DFT results

Within a mean-field microkinetic model on RPBE//rev-vdW-DF2 (worse than guessing on published processes), thermal ALD, film: WSi2, starting surface: tetragonal WSi2(112), Si-terminated, pulse sequence: WOCl4, SiH4, H2 (doses: 10 Pa for 2 s then 100 Pa for 10 s then 100 Pa for 10 s, with 5 s purges) (remark: this model missed its lab check; some by-products' volatility is assumed; saturation is unsure, as dense layers rebuild the surface; no growth of WSi2, with solid SiO2 favoured; that may be false, as this functional puts deposition too far uphill; not yet steady) is found to have a net Si growth per cycle (300 °C) of -0.040 atoms/nm², a net W growth per cycle (300 °C) of 0.027 atoms/nm², a net Si growth per cycle (400 °C) of 0.18 atoms/nm² and a net W growth per cycle (400 °C) of 0.080 atoms/nm².

TiSi2 growth on silicon-terminated C49-TiSi2(021) (indexed with a < c < b) by thermal ALD with sequential TiI4 and SiH4 pulses (doses: 10 Pa for 2 s then 100 Pa for 10 s, with 5 s purges) was studied in a mean-field microkinetic model on RPBE//rev-vdW-DF2 (worse than guessing on published processes) (remark: this model missed its lab check; some by-products' volatility is assumed; no growth of TiSi2; that may be false, as this functional puts deposition too far uphill; not yet steady), where its net Si growth per cycle (200 °C) equals 0.00 atoms/nm² and its net Ti growth per cycle (200 °C) equals -0.013 atoms/nm².

the TaSi2 film grown by thermal ALD from successive Ta(CH3O)5, Si2Cl6 and H2 exposures, in that order, on Si-terminated TaSi2(10-12) (doses: 10 Pa for 2 s then 100 Pa for 10 s then 100 Pa for 10 s, with 5 s purges) was studied in a mean-field microkinetic model on optB88-vdW//rev-vdW-DF2 (worse than guessing on published processes) (remark: this model missed its lab check; growth from the precursor alone may be false; the model has no sink for the precursor's carbon, so any that stays limits growth; saturation is unsure, as dense layers rebuild the surface; no growth of TaSi2, with solid C favoured; that may be false, as this functional puts deposition too far uphill; not yet steady), where its net Si growth per cycle (200 °C) equals 0.00 atoms/nm², its net Ta growth per cycle (200 °C) equals 0.00 atoms/nm², its net Si growth per cycle (300 °C) equals 0.016 atoms/nm² and its net Ta growth per cycle (300 °C) equals 0.0082 atoms/nm².